When tetragonal Ti5IrGa2 (space group No. 139) is calculated with r2SCAN, the lattice constant a is 4.540 Å, the lattice constant c is 12.01 Å, the density is 7.660 g/cm³ and the mean distance to the nearest neighbour is 2.703 Å. When rhombohedral Zn7S2Te5 (space group No. 160) is calculated with r2SCAN, the hole mass (harmonic mean over directions) is 0.294 m_e. When orthorhombic La2Pt3Ag3 (space group No. 38) is calculated with r2SCAN, the volume is 21.3 Å³/atom. When tetragonal SrTiNiAs2 (space group No. 119) is calculated with PBEsol+DMFT, the largest lasting moment of a d shell in the paramagnet is 0.071 μB, the largest instantaneous moment of a d shell is 1.620 μB and the mass enhancement of the quasiparticles is 1.300.